NbPCl₁₀ (P1̄, No. 2)
functional: r2SCAN+rVV10
CBM effective mass: 3.60 m₀

K₂Cd₂OSe₂ (C2/m, No. 12)
functional: r2SCAN+rVV10
CBM effective mass: 0.24 m₀

α-hexacelsian (barium aluminosilicate)
functional: DFT-r2SCAN
CBM effective mass: 0.51 m₀

AgAuBr₄ (C2/c, No. 15)
functional: r2SCAN+rVV10
CBM effective mass: 0.81 m₀